First-principles data

r2SCAN predicts that ScPd3Ga2 (No. 164) has a real relative permittivity (n² − k²) at 633 nm of -3.1 and an imaginary part of the dielectric function at 633 nm of 11.
r2SCAN predicts that SrPt4Ge2 (No. 136) has a real relative permittivity (n² − k²) at 633 nm of -1.7 and an imaginary part of the dielectric function at 633 nm of 24.
r2SCAN gives Y2ScZnN (No. 123) a real relative permittivity (n² − k²) at 633 nm of 7.1 and an imaginary part of the dielectric function at 633 nm of 16.
r2SCAN gives V2WRu (P4/mmm) a real relative permittivity (n² − k²) at 633 nm of 3.0 and an imaginary part of the dielectric function at 633 nm of 33.
r2SCAN+rVV10 predicts that Sn2SbSe (No. 123) has a real relative permittivity (n² − k²) at 633 nm of -18 and an imaginary part of the dielectric function at 633 nm of 31.
r2SCAN gives Sc2MnPd (No. 123) a real relative permittivity (n² − k²) at 633 nm of -5.8 and an imaginary part of the dielectric function at 633 nm of 9.5.
r2SCAN predicts that Pt12In3Ga (No. 123) has a real relative permittivity (n² − k²) at 633 nm of 6.2 and an imaginary part of the dielectric function at 633 nm of 41.
r2SCAN predicts that LaCoCuGe2 (No. 119) has a real relative permittivity (n² − k²) at 633 nm of 1.2 and an imaginary part of the dielectric function at 633 nm of 16.
r2SCAN gives Zn3Ga2Al2 (No. 2) a real relative permittivity (n² − k²) at 633 nm of -27 and an imaginary part of the dielectric function at 633 nm of 28.
r2SCAN predicts that Sc6CoSb2 (P-62m) has a real relative permittivity (n² − k²) at 633 nm of 3.1 and an imaginary part of the dielectric function at 633 nm of 15.
r2SCAN predicts that Mg3ZrRh3 (No. 65) has a real relative permittivity (n² − k²) at 633 nm of -1.4 and an imaginary part of the dielectric function at 633 nm of 17.
r2SCAN predicts that Ba2Au3In4Ge (P-4m2) has a real relative permittivity (n² − k²) at 633 nm of -7.9 and an imaginary part of the dielectric function at 633 nm of 17.
r2SCAN predicts that CaAuGaAl2 (No. 107) has a real relative permittivity (n² − k²) at 633 nm of 12 and an imaginary part of the dielectric function at 633 nm of 26.
r2SCAN predicts that MoRu3 (No. 59) has a real relative permittivity (n² − k²) at 633 nm of 1.9 and an imaginary part of the dielectric function at 633 nm of 41.
r2SCAN gives Ca5IrAu2 (No. 55) a real relative permittivity (n² − k²) at 633 nm of -4.9 and an imaginary part of the dielectric function at 633 nm of 12.
r2SCAN predicts that Hf2CoCuSn2 (P3m1) has a real relative permittivity (n² − k²) at 633 nm of 12 and an imaginary part of the dielectric function at 633 nm of 19.
r2SCAN predicts that CaLaMgZn (No. 216) has a real relative permittivity (n² − k²) at 633 nm of -4.6 and an imaginary part of the dielectric function at 633 nm of 20.
r2SCAN gives Y2P (No. 62) a real relative permittivity (n² − k²) at 633 nm of 2.2 and an imaginary part of the dielectric function at 633 nm of 11.
r2SCAN predicts that Pd15PtBi4 (No. 123) has a real relative permittivity (n² − k²) at 633 nm of -7.7 and an imaginary part of the dielectric function at 633 nm of 35.
r2SCAN gives Ta2Fe3Al (No. 194) a real relative permittivity (n² − k²) at 633 nm of -2.4 and an imaginary part of the dielectric function at 633 nm of 26.
r2SCAN gives MgIrSb (No. 216) a real relative permittivity (n² − k²) at 633 nm of -1.9 and an imaginary part of the dielectric function at 633 nm of 8.3.
r2SCAN predicts that SrLaB12 (Fm-3m) has a real relative permittivity (n² − k²) at 633 nm of 6.1 and an imaginary part of the dielectric function at 633 nm of 0.91.
r2SCAN predicts that TmRh4B4 (No. 137) has a real relative permittivity (n² − k²) at 633 nm of -0.61 and an imaginary part of the dielectric function at 633 nm of 20.
r2SCAN+rVV10 predicts that Ba2In2As2P (C2/m) has a real relative permittivity (n² − k²) at 633 nm of 11 and an imaginary part of the dielectric function at 633 nm of 5.2.
r2SCAN gives Sc3MgZn4 (No. 139) a real relative permittivity (n² − k²) at 633 nm of 2.8 and an imaginary part of the dielectric function at 633 nm of 15.
r2SCAN predicts that Ca2Pd3In (R-3m) has a real relative permittivity (n² − k²) at 633 nm of -11 and an imaginary part of the dielectric function at 633 nm of 11.
r2SCAN gives Sr3Rh3Zn (No. 63) a real relative permittivity (n² − k²) at 633 nm of -1.2 and an imaginary part of the dielectric function at 633 nm of 18.
r2SCAN gives Sc4MgPd5 (P4/mmm) a real relative permittivity (n² − k²) at 633 nm of -6.5 and an imaginary part of the dielectric function at 633 nm of 6.4.
r2SCAN gives Sr2PdGe (Amm2) a real relative permittivity (n² − k²) at 633 nm of 0.45 and an imaginary part of the dielectric function at 633 nm of 12.
r2SCAN predicts that Ca2CuTaO6 (No. 11) has a real relative permittivity (n² − k²) at 633 nm of 2.6 and an imaginary part of the dielectric function at 633 nm of 5.1.
r2SCAN gives MgAu2 (No. 63) a real relative permittivity (n² − k²) at 633 nm of -19 and an imaginary part of the dielectric function at 633 nm of 7.9.
r2SCAN predicts that ScZrGa3 (No. 63) has a real relative permittivity (n² − k²) at 633 nm of 6.4 and an imaginary part of the dielectric function at 633 nm of 17.